Calculated properties

Compound, Case, Theory, Remark, F 1s XPS chemical shift referenced to the F atom bonded to C in the free CF₃COOH molecule [eV], Initial-state part of BE(F 1s) − BE(1s of C-bonded F in CF₃COOH gas) [eV], Final-state relaxation contribution to the F 1s chemical shift from fluorine bonded to carbon in the free CF₃COOH molecule [eV]
β-Si₃N₄(0001) surface with 6.0 NH₂ and 6.0 NH groups per nm², "F atom (in C2F3O2, which has no bond to the surface; bonded to C; one of 3 alike) of reacted CF3COOH (split into C2F3O2 (with no bond to the surface) and H (on N)), adsorbate coverage of 0.67 per nm²", r²SCAN ΔSCF on r²SCAN+rVV10 geometries, not checked against measurements; other products may be lower, -2.53, -1.52, -1.01